DFT results

PbMgCdSn2S5 (Fmm2), I4mm order with 0% unlike pairs / PBE / energy difference ΔE with respect to the I4mm arrangement having 40% dissimilar-atom pairs: 6.297 meV atom⁻¹